Simulation summary

formula  space group  theory  remark  formation energy referenced to the P-43m phases of Ba3PbO5 and Sr3PbO5 [meV/atom]
Ba2SrPbO5  P-42m  DFT-PBEsol  doubtful: the cell and its end members may not have kept one structure  1.881
BaSr2PbO5  #111  rev-vdW-DF2  doubtful: it includes the strain energy of another functional's geometry  3.800